Simulation summary

bare Cu(111), surface Cu atom (bonded to 9 Cu, and to O of the adsorbate; 0.1 Å above the adsorbate-free surface's top heavy atom) beside intact adsorbed PO(OMe)3, coverage 1.14 per nm² / r²SCAN+rVV10 / minimum bond distance r_min(Cu–Cu) 2.53 Å / length of the longest copper–copper bond 2.56 Å / Cu(surface)-O(adsorbate) bond distance 2.08 Å